F6 Ni2 Sr1 (P-31m) was studied in r2SCAN, where its density equals 4.26 g/cm³, its energy above competing phases equals 15 meV/atom and its cohesive energy equals 4.72 eV/atom.

Ga3 Th4 Zn1 (Imm2) was studied in r2SCAN, where its density equals 9.75 g/cm³ and its cohesive energy equals 4.71 eV/atom.

Within r2SCAN, La2 Mg1 Sb4 (P-4m2) is found to have a density of 6.04 g/cm³, an energy above competing phases of 27 meV/atom, a cohesive energy of 3.80 eV/atom and a states at Fermi level of 0.21 per eV per atom.

In1 O6 Y3 (Ia-3) was studied in r2SCAN+rVV10, where its density equals 5.51 g/cm³, its energy above competing phases equals 31 meV/atom and its cohesive energy equals 6.66 eV/atom.

Within r2SCAN+rVV10, As6 Ca5 Ga2 (Pbam) is found to have a density of 4.28 g/cm³, an energy above competing phases of -20 meV/atom and a cohesive energy of 3.87 eV/atom. Experimentally, it has a density of 4.218 g/cm³ (orthorhombic, X-ray density).

Within r2SCAN, defect chalcopyrite ZnGa2Se4 is found to have a density of 5.10 g/cm³, an energy above competing phases of -26 meV/atom and a cohesive energy of 3.24 eV/atom. When ZnGa2Se4 (I-4) is measured, the density is 5.21 g/cm³ (defect chalcopyrite, structure assignment uncertain).

Within r2SCAN, Ni6 Si4 Tm1 (P-6m2) is found to have a density of 7.78 g/cm³, an energy above competing phases of -4 meV/atom and a states at Fermi level of 0.48 per eV per atom.

Within r2SCAN, F3 La1 (P6_3/mmc) is found to have a density of 5.91 g/cm³, an energy above competing phases of 19 meV/atom and a cohesive energy of 6.13 eV/atom. In experiments on F3 La1 (P-3c1), the density is 5.936 g/cm³ and the cohesive energy is 6.13 eV per atom (heats of formation).

Cr2 O11 Ta2 (R-3m) was studied in r2SCAN+U, where its density equals 4.82 g/cm³ and its energy above competing phases equals -8 meV/atom.

Ca3 O7 Ti2 (I4/mmm) was studied in r2SCAN, where its density equals 3.79 g/cm³, its energy above competing phases equals 47 meV/atom and its cohesive energy equals 6.32 eV/atom. In the lab, Ca3 O7 Ti2 (Cmc21) shows a density of 3.75 g/cm³ (annealed at 1200 C).

Os17 Re12 (I-43m) was studied in r2SCAN, where its density equals 21.27 g/cm³, its energy above competing phases equals 298 meV/atom, its cohesive energy equals 7.68 eV/atom and its states at Fermi level equals 0.93 per eV per atom.

CaNiP2O7 (P-1) was studied in r2SCAN+U, where its density equals 3.64 g/cm³ and its energy above competing phases equals 5 meV/atom.

Cd5 Na7 (C2/m) was studied in r2SCAN+rVV10, where its density equals 3.73 g/cm³, its energy above competing phases equals 35 meV/atom, its cohesive energy equals 1.25 eV/atom and its states at Fermi level equals 0.40 per eV per atom.

Within r2SCAN, Li2 Mg1 O4 Zr1 (I-4m2) is found to have a density of 4.05 g/cm³, an energy above competing phases of 15 meV/atom and a cohesive energy of 5.69 eV/atom.

Within r2SCAN, As4 Sc8 Se3 (C2/m) is found to have a density of 4.65 g/cm³, an energy above competing phases of 52 meV/atom, a cohesive energy of 5.00 eV/atom and a states at Fermi level of 0.48 per eV per atom.

Rh3 Zn4 (I4/mmm) was studied in r2SCAN, where its density equals 10.13 g/cm³, its energy above competing phases equals 41 meV/atom, its cohesive energy equals 3.58 eV/atom and its states at Fermi level equals 0.43 per eV per atom.